Simulation summary

At the r2SCAN+rVV10 level, KTl2CdBr5 (Cmc21) shows a cell volume per atom of 34.0 Å^3/atom. According to r2SCAN, Zr12TiIn3 (P4/mmm) has a cell volume per atom of 22.2 Å^3/atom.